First-principles data

compound, symmetry, method, ΔH_mix relative to InAlN₂ (P3m1) and ScAlN₂ (P3m1) [meV atom⁻¹]
ScIn2Al3N6, P31m, DFT (PBEsol), 0.170